Ag2TlPO4 (I-42m) (same cell size and shape as Na2TlPO4) was studied in DFT-HSE06, where its calculated electronic band gap equals 3.32 eV.
Within MACE-MPA-0 (machine-learned potential), AgMgZn4 (P-6) is found to have an average volume per atom of 16.1 Å3/atom.
ordered Sn0.6Si0.4 (Imm2) (+0.5% [010] uniaxial strain) was studied in SevenNet-l3i5 (machine-learned potential), where its elastic strain energy equals 0.127 meV atom⁻¹ and its uniaxial tensile stress (negative in compression) equals 0.281 GPa.
CdZn5SSe5 (Cm) was studied in Stillinger-Weber (force field) (remark: without LO-TO splitting), where its highest optical phonon frequency at Γ equals 428 cm^-1.
Within DFT (LDA), MoSSe (P21/m) is found to have a DOS within ~0.2 eV of EF of 0.259 states/eV per atom.
Within DFT-r2SCAN, Li3SbSe2S2 (Fmm2) (remark: doubtful) is found to have a me* of 0.77 mₑ.
Within DFT-PBEsol, La2ZnHfO6 (R-3) is found to have an average volume per atom of 13.0 Å3/atom.
ZnPSeS2 (C2/m) was studied in LMBJ, where its calculated electronic band gap equals 2.93 eV.
Within DFT-r2SCAN, Sr2ZnO2Br2 (C2/m) ((100) in-plane biaxial strain of -0.5%) is found to have a distance from O to its farthest first-shell neighbor of 1.792 Å and a (100) out-of-plane strain of 0.359 %.
As measured, unstrained CdTe (F-43m) has a band gap of 1.45 eV (298 K). zinc-blende CdTe (F-43m) (+1.5% uniaxial strain along [110]) was studied in RS-DDH, where its calculated electronic band gap equals 1.42 eV.
Within DFT-PBEsol, CsAcTeSe (R3m) (+1% [11-20] uniaxial strain) is found to have an average volume per atom of 41.0 Å3/atom.
LiNi2P2 (I4/mmm) ((001) in-plane biaxial strain of +1.5%) was studied in PBEsol+DMFT, where its largest long-lived d-shell local moment in the paramagnetic state equals 0.057 μB, its highest instantaneous on-site magnetic moment of the d electrons equals 0.993 μB and its quasiparticle mass renormalisation equals 1.221.